Simulation summary

HSE06 ΔSCF on r2SCAN+rVV10 geometries gives a Si atom (in C2H7O2Si; bonded to 2 O and C, and to O of the surface) of the adsorbed product of the step O-SiMe(OMe)2* + H2O → O-SiMe(OH)(OMe)* + MeOH (earlier: SiMe(OMe)3 binds at O-H and loses OMe as MeOH) on a-SiO2 functionalized with OH at 4.1 groups/nm² (θ = 0.69 nm⁻²) (remark: its lab check passed, but had no case like this; one small patch, and a learned potential made the glass; the surface is metastable, as it has a lower form; the product may have lower forms) a BE(Si 2p3/2) relative to E_vac of the surface prior to adsorption (single-line experimental calibration) of 107.87 eV and a Si 2p3/2 chemical shift referenced to the substrate's own Si 2p3/2 line of -1.04 eV.

HSE06 ΔSCF on r2SCAN+rVV10 geometries gives a surface Si atom (bonded to 3 Si, and to Cl of the adsorbate; 0.2 Å above the adsorbate-free surface's top heavy atom) beside reacted SiCl4 (split into Cl3Si (on Si) and Cl (on Si)) on bare 2×2 adatom–rest-atom reconstructed (111) face of Si (θ = 0.65 nm⁻²) (remark: its lab check passed, but had no case like this; the real surface's full reconstruction is left out; other products may be lower) a BE(Si 2p3/2) relative to E_vac of the surface prior to adsorption (single-line experimental calibration) of 105.14 eV and a Si 2p3/2 chemical shift referenced to the substrate's own Si 2p3/2 line of 1.04 eV.

HSE06 ΔSCF on r2SCAN+rVV10 geometries predicts that a surface Si atom (bonded to Si and 2 Ge, and to Si of the adsorbate; level with the adsorbate-free surface's top heavy atom) beside the adsorbed product of the step Si-H* + SiH(NMe2)3 → Si-SiH(NMe2)2* + HNMe2 on Si0.5Ge0.5(100)-(2×1), with one H on each dimer atom (coverage 0.82 per nm²) (remark: its lab check passed, but had no case like this; one random arrangement of the alloy; the product may have lower forms) has a BE(Si 2p3/2) relative to E_vac of the surface prior to adsorption (single-line experimental calibration) of 103.93 eV and a Si 2p3/2 chemical shift referenced to the substrate's own Si 2p3/2 line of -0.07 eV.

r2SCAN ΔSCF on r2SCAN+rVV10 geometries gives a surface Si atom (bonded to 3 N, and to O of the adsorbate; 0.3 Å below the adsorbate-free surface's top heavy atom; Si-N 1.62 to 1.79 Å, Si-adsorbate O 1.75 Å) beside intact adsorbed Si(OEt)4 on bare (0001) face of beta-Si3N4 (θ = 0.67 nm⁻²) (remark: its lab check passed, but had no case like this; the surface is metastable, as it has a lower form; partly dissociated, with a bond stretched by over 18%) a BE(Si 2p3/2) relative to E_vac of the surface prior to adsorption (single-line experimental calibration) of 107.14 eV, a Si 2p3/2 chemical shift referenced to the substrate's own Si 2p3/2 line of 0.33 eV, a Si 2p3/2 core-level shift excluding final-state screening, relative to the same line of the substrate of 0.24 eV and a relaxation contribution to the Si 2p3/2 chemical shift with respect to the substrate peak of 0.09 eV.

RPBE ΔSCF on r2SCAN+rVV10 geometries gives a surface Si atom (bonded to 4 Ni and Si, and to C and Ni of the adsorbate; level with the adsorbate-free surface's top heavy atom) beside intact adsorbed Ni(CO)4 on bare NiSi(010), in the setting Pnma, whose b is the shortest axis (coverage 0.89 per nm²) (remark: its lab check passed, but had no case like this; the thin slab distorts; the surface is metastable, as it has a lower form; partly dissociated, with a bond stretched by over 18%; at best metastable, as a reacted form is lower) a BE(Si 2p3/2) relative to the Fermi edge with single-line experimental calibration of 99.85 eV and a Si 2p3/2 chemical shift referenced to the substrate's own Si 2p3/2 line of 0.17 eV.

PBEsol ΔSCF on r2SCAN+rVV10 geometries gives a Si atom (in a molecule with no bond to the surface; bonded to 2 N and 2 C) of intact adsorbed SiMe2(NMe2)2 on Ru(0001) with one fcc-bound H atom per top-layer Ru atom (θ = 0.99 nm⁻²) (remark: its lab check passed, but had no case like this; at best metastable, as a reacted form is lower; the hole is probably overscreened in this small cell) a BE(Si 2p3/2) relative to the Fermi edge with single-line experimental calibration of 100.66 eV.

PBEsol ΔSCF on r2SCAN+rVV10 geometries predicts that a surface Si atom (bonded to 3 C, and to N of the adsorbate; 0.1 Å below the adsorbate-free surface's top heavy atom) beside intact adsorbed aniline on bare 4H-SiC(11-20) (coverage 0.93 per nm²) has a BE(Si 2p3/2) relative to E_vac of the surface prior to adsorption (single-line experimental calibration) of 105.55 eV and a Si 2p3/2 chemical shift referenced to the substrate's own Si 2p3/2 line of -0.02 eV.